Simulation summary

compound; space group; case; method; remark; ⁹¹Zr Fermi contact term A_iso [MHz]
monoclinic zirconia; No. 14; substitutional Ir impurity at the Zr site, charge +1, spin 1, about C1 symmetry, nucleus: Zr with 7 O at 2.04 to 2.27 Å, 3.21 Å from the atom with the most spin; PBEsol on HSE06 geometries; "hardly checked against measurements for such a metal; the ground state is unsure; the isotropic part is numerically unsure by about 3 MHz; the isotropic part lacks core polarization"; -11.7
HfZrO4; Pc; La on Zr's site, polar orthorhombic phase, Hf and Zr in alternate (001) planes, charge +1, spin 1, about C1 symmetry, nucleus: Zr with 7 O at 2.02 to 2.28 Å, 7.23 Å from the atom with the most spin; DD-PBE0 on HSE06 geometries; "a lower, rearranged state exists; the defect's images may have set the spin's place; the isotropic part is numerically unsure by about 3 MHz; the isotropic part lacks core polarization"; 7.43